First-principles data

formula  system  theory  remark  result
a-Ga2O3  reaction Ga-O + H2S → Ga-SH + H-O of one molecule with one Ga-O bond, for one 1.91 Å Ga–O bond chosen for its low-energy transition state, attacked Ga coordinated by 5 O, leaving O by 3 Ga, Ga–O–Ga angles 120° and 121° to that bond  r²SCAN on r²SCAN+rVV10 geometries  barely checked against measurements; a learned potential made the glass; other bonds change too; probably about 0.2 eV too low, to judge by coupled cluster on molecules; the search is unsure in glasses with a metal; the attacked bond doesn't fully break  transition state energy ETS (referenced to the free gas and pristine glass) 1.04 eV; Ea (from the molecule's lowest state next to the bond) 0.64 eV
single Ta atom adsorbed on Cu(100) at a biaxial strain of −1.5%  -  RPBE  not checked against measurements; functionals disagree on its spin  Ed (hopping, easiest direction) 0.719 eV; energy barrier for the exchange mechanism with a surface atom 0.561 eV
amorphous In-Ga-Zn oxide (In:Ga:Zn = 2:1:3)  O atom (neighbours Ga at 1.79 Å (which has 4 O), In at 2.13 Å (5 O), In at 2.17 Å (4 O); 2.68 Å from the defect) at an O vacancy (charge 0; the missing O was bonded to 1 In, 2 Ga and 1 Zn; nearest metals Ga at 1.5 Å, In at 1.9 Å, Zn at 2.0 Å, Ga at 2.4 Å and In at 3.2 Å), 1 eV broadening, energy scale calibrated to ZnO's measured peak  r²SCAN with a full core hole  such values missed their lab check; a learned potential made the glass  O K-edge absorption threshold (taken at a cross-section of 0.25 Mb) 531.57 eV; absorption-weighted mean photon energy ⟨E⟩ at the O K edge from 528 to 548 eV 538.51 eV; position of the 1st of 4 absorption peaks at the O K edge 533.0 eV; O K-edge photoabsorption peak location (no. 2 of 4) 535.8 eV; energy of the 3rd of 4 peaks in the O K-edge XAS spectrum 538.0 eV; photon energy of the 4th of 4 absorption maxima at the oxygen K edge 541.7 eV
c-boron nitride  complex of a sulfur substitutional on nitrogen and a carbon substitutional on nitrogen (S_N–C_N), charge +1, spin 1/2, about Cs symmetry, nucleus: B with 4 N at 1.56 to 1.58 Å, 3.97 Å from the atom with the most spin  DD-PBE0 on HSE06 geometries  -  ¹¹B Fermi contact term A_iso 3.29 MHz; axial part b of the boron-11 hyperfine tensor (where A∥ = a + 2b) 2.09 MHz; CQ(¹¹B) 0.33 MHz; atomic spin population (Voronoi partitioning) 0.013 electrons
H-terminated Si0.5Ge0.5(100)-(2×1) (one H per dimer atom)  surface Ge atom (bonded to H, Si and Ge, and to S of the adsorbate; 0.1 Å below the adsorbate-free surface's top heavy atom) beside reacted SF4 (split into F3S (on Ge) and F (on Si)), coverage = 0.82/nm2  HSE06 ΔSCF on r²SCAN+rVV10 geometries  its lab check passed, but had no case like this; one random arrangement of the alloy; a 3p hole stands in for the 3d one; other products may be lower  binding energy Eb of the germanium 3d5/2 level with respect to the vacuum level of the surface without adsorbates (calibrated to one measured line) 34.39 eV; Ge 3d5/2 core-level shift with respect to the substrate line 0.71 eV
gaseous AsMe2(NEt2)  name: (diethylamino)dimethylarsine  PBE0-D3(BJ)//ωB97X-D3(BJ)  not checked against measurements  vertical ionization potential 7.65 eV; AIE 6.95 eV
N_O at the 180° domain wall on (010) in polar orthorhombic ZrO2 (space group Pca2_1)  same tetragonal distortion in both domains, no polar-layer offset, q = -1, defect at nonpolar parent coordinates (0.25, 0.75, 0.25), 3-coordinate O site, 54 Å² of DW per defect, DW motion without O leaving its cation tetrahedron  LDA on r²SCAN+rVV10 geometries  not checked against measurements; may be far too low, as this method favours a form midway through the step  energy barrier for moving the defect-free domain wall over the same wall area 0.174 eV
GaAs(110) + 1.5 H/nm² (adsorbed on the bare surface)  1.35 nm² slab cell  rev-vdW-DF2//r²SCAN+rVV10  r2SCAN+rVV10 missed its lab check on level shifts  vacuum level shift relative to the unmodified surface, referenced to the electrostatic potential deep in the slab -0.02 eV
α-Al2O3 (0001) (hydroxylated, bridging OH: 15.3 nm⁻²)  C atom (in a molecule with no bond to the surface; bonded to 3 H and C; one of 6 alike) of intact adsorbed 2,2,6,6-tetramethyl-3,5-heptanedione (enol), coverage = 0.73/nm2  r²SCAN on r²SCAN+rVV10 geometries  -  ground-state Bader charge of C 0.02 e; Bader charge on core-ionised C, counting the hole's positive charge -1.09 e; Bader electron gain ΔN of the adsorbate in response to core ionization (overestimates the transferred charge) 0.06; spread of initial-state C 1s binding-energy shifts over like sites (maximum minus minimum) 0.63 eV
V_O + Se near the interface of a-SiO2 on a-InGaZnO4  in the amorphous InGaZnO4, 0.8 Å away from interface 1  TASK  one site in one model; the glass itself may hold the carrier; includes a wider rearrangement of the stack; the same calculation in HSE06 missed its lab check  Fermi level above the amorphous InGaZnO4 VBM at which charge states +4 and +3 have equal formation energy 0.61 eV; Fermi level above the amorphous InGaZnO4 VBM at which charge states +3 and +2 have equal formation energy 0.74 eV
a-Ga-Zn-O (cation ratio Ga:Zn = 1:5)  O atom (bonded to 4 Zn; 2.96 Å from the defect) at an O vacancy holding one H (charge +1; as H on metal; the missing O was bonded to 1 Ga and 2 Zn; nearest metals Zn at 1.7 Å, Zn at 1.9 Å, Ga at 2.4 Å, Zn at 2.8 Å and Zn at 2.8 Å)  r²SCAN  not checked against measurements; a learned potential made the glass; without the cell's charged background, about 0.2 eV higher per unit of positive charge; with the core hole its sign may differ  ΔEB(O 1s, initial state) with respect to the pristine-film O average 0.06 eV; change in the atom's initial-state O 1s binding energy on introducing the defect -0.11 eV
CH3OH adsorbed on Ru(0001) precovered with hexafluoroacetylacetonate at 1.3 per nm²  1.59 nm² cell, hfac: hexafluoroacetylacetonate  rev-vdW-DF2  -  minimum adsorbate–surface O–Ru distance 2.16 Å; r(C–H) within the adsorbate 1.10 Å; r(C–O) within the adsorbate 1.44 Å; r(O–H) within the adsorbate 0.99 Å